First-principles data

orthorhombic IrSi (Pnma), freestanding [010]-oriented nanowire, 1.05 nm in diameter,, wire stoichiometry Ir10Si10, 20 atoms in the 1D unit cell; RPBE on rescaled r2SCAN geometries (remark: functionals differ widely on its moments; its moments gain little, and may vanish with more k-points); density of states at the Fermi level 0.652 states/(eV atom)
hexagonal WC (P-6m2), fluorine atoms randomly occupying carbon lattice sites, concentration 24% on the carbon sublattice, 11.8 per 100 sites overall; LDA on PBEsol geometries (remark: many defects may have changed form on relaxing); density of states at the Fermi level 0.31 states/(eV atom)
orthorhombic TiSi2 (Fddd), tungsten atoms randomly occupying titanium lattice sites, concentration 36% on the titanium sublattice, 11.9 per 100 sites overall; DFT (PBEsol); density of states at the Fermi level 0.35 states/(eV atom)
cubic NiAl (Pm-3m), fluorine atoms randomly occupying nickel lattice sites, concentration 24% on the nickel sublattice, 11.8 per 100 sites overall; LDA on PBEsol geometries (remark: the lattice partly rebuilt itself on relaxing); density of states at the Fermi level 0.32 states/(eV atom)
cubic Nb (Im-3m), freestanding [100]-oriented nanowire, 0.46 nm in diameter,, 3 atoms/cell; DFT (r2SCAN) (remark: magnetic here, unlike the bulk, perhaps spuriously; functionals differ widely on its moments; another spin state competes); density of states at the Fermi level 0.871 states/(eV atom)
cubic AuAl2 (Fm-3m), freestanding [100]-oriented nanowire, 1.17 nm in diameter,, wire stoichiometry Al24Au12, 36 atoms in the 1D unit cell; PBEsol on rescaled r2SCAN geometries (remark: partly reconstructed from the ideal cut); density of states at the Fermi level 0.702 states/(eV atom)
orthorhombic RhSi (Pnma), freestanding 0.93 nm thick membrane with (010) surface orientation, made, 6-atomic-layer-thick film; RPBE on rescaled r2SCAN geometries; density of states at the Fermi level 0.395 states/(eV atom)
cubic Ir (Fm-3m), bromine atoms randomly occupying iridium lattice sites, defect-to-lattice-site ratio 2.9:100; LDA on PBEsol geometries; density of states at the Fermi level 0.90 states/(eV atom)
cubic Mo (Im-3m), niobium atoms randomly occupying molybdenum lattice sites, defect-to-lattice-site ratio 6.0:100; r2SCAN on PBEsol geometries; density of states at the Fermi level 0.48 states/(eV atom)
trigonal Pt2Al3 (P-3m1), freestanding [0001]-oriented nanowire, 0.44 nm in diameter,, wire stoichiometry Al3Pt2, 5 atoms in the 1D unit cell; DFT (r2SCAN); density of states at the Fermi level 0.152 states/(eV atom)
tetragonal Al3Ti (I4/mmm), freestanding [110]-oriented nanowire, 1.33 nm in diameter,, Al3Ti-type (D022), 48 atoms per axial period, composition Al36Ti12; PBEsol on rescaled r2SCAN geometries; density of states at the Fermi level 0.722 states/(eV atom)
tetragonal Ta2Si (I4/mcm), freestanding [001]-oriented nanowire, 0.49 nm in diameter,, wire stoichiometry Ta4Si2, 6 atoms in the 1D unit cell; RPBE on rescaled r2SCAN geometries (remark: run without spin, though it may be magnetic); density of states at the Fermi level 0.963 states/(eV atom)
NbAs (I41md), free-standing 1.13 nm thick (112) film, 10 atomic layers, unlike faces with the top one Nb-terminated, with 3.2 O atoms/nm² adsorbed in an ordered layer on the top face; PBEsol + non-self-consistent spin-orbit coupling on rescaled r2SCAN geometries (remark: functionals differ widely on its moments); N(EF) per atom of the conductor 0.494 states/(eV atom)
Al3Zr (I4/mmm), free-standing 0.47 nm diameter [100] nanowire, D023 structure, 4 atoms per repeat, as Al3Zr; PBEsol on rescaled r2SCAN geometries (remark: functionals differ widely on its moments); density of states at the Fermi level 1.13 states/(eV atom)
cubic RuAl (Pm-3m), titanium atoms randomly occupying aluminum lattice sites, concentration 6% on the aluminum sublattice, 2.8 per 100 sites overall; r2SCAN on PBEsol geometries; density of states at the Fermi level 0.75 states/(eV atom)
Ag (Fm-3m), free-standing 2.29 nm diameter [110] nanowire, 69 atoms per repeat; DFT (r2SCAN); density of states at the Fermi level 0.300 states/(eV atom)